Computed values

1. Ba3Au [P-3m1]: anisotropic Eliashberg theory in PBEsol superconducting critical temperature Tc (anisotropic Migdal–Eliashberg) 0.1 K
2. NaY2Po3 [P-3m1]: anisotropic Eliashberg theory in PBEsol superconducting critical temperature Tc (anisotropic Migdal–Eliashberg) 0.0 K
3. NaTl-type LiCd [Fd-3m]: anisotropic Eliashberg theory in PBEsol superconducting critical temperature Tc (anisotropic Migdal–Eliashberg) 0.2 K
4. Nb2Be [I4/mcm]: anisotropic Eliashberg theory in PBEsol superconducting critical temperature Tc (anisotropic Migdal–Eliashberg) 3.2 K